First-principles data

orthorhombic RuIr3BeSi2 in Pnma by DFT-r2SCAN -> bulk modulus B 281 GPa
rhombohedral Al3AsSe3 in R3m by r2SCAN+rVV10 -> bulk modulus B 55 GPa